We ran DFT (r2SCAN) on diffusion of the Cu self-interstitial along the coincidence interface of Al-terminated θ-CuAl2(001) with O-terminated α-quartz SiO2(0001) (3:5 heterointerface supercell, azimuthal angle 15°, misfit strain of 3.5% and -0.4% accommodated in SiO2) (remark: this method missed its lab check; an idealized interface) and found that its migration barrier (along [010]) is 1.12 eV, its migration barrier (along [-100]) is 1.12 eV, its migration barrier in the easiest direction minus the bulk's is 0.37 eV and its migration barrier in the easiest direction minus the bulk's, plus the segregation energy is -0.79 eV. We ran RPBE on r2SCAN geometries on Ti migration by the vacancy mechanism in W [Im-3m] (on W's site, paired with a vacancy of W) (remark: not checked against measurements) and found that its migration barrier (in all three dimensions) is 1.72 eV, its top of the highest hop in which the guest moves (above the lowest guest-vacancy pair) is 1.22 eV and its solute-vacancy binding energy (positive if they attract) is -0.08 eV.